DFT results

With PBEsol+SOC, we obtain for Co2Ni2InSnSb2 (Pmm2, no. 25) (remark: doubtful: it includes the strain energy of another functional's geometry) an excess enthalpy over a mechanical mixture of Pmma CoNiInSb and Pmma CoNiSnSb of -4.305 meV per atom.